First-principles data

## oxovanadium(IV) sulfate in P4, temperature: 300
Boltzmann equation in r2SCAN+U+rVV10 results
remark: without scattering by spins
mean lattice thermal conductivity at 300 K by the Boltzmann equation in r2SCAN+U: 10.56 W/(m K)
lattice thermal conductivity in r2SCAN+U at 300 K in the worst direction: 6.05 W/(m K)
ratio of the lattice thermal conductivity in r2SCAN+U at 300 K in the best direction to that in the worst: 2.1

## Pd3Pt5Se8 in P-4, temperature: 300, grain: 50, mass of: Pt, mass: 106.4
Boltzmann equation in r2SCAN, with Pt's mass set to 106.4 results
mean lattice thermal conductivity in grains of 50 nm at 300 K by the Boltzmann equation in r2SCAN, with one element's mass changed: 4.28 W/(m K)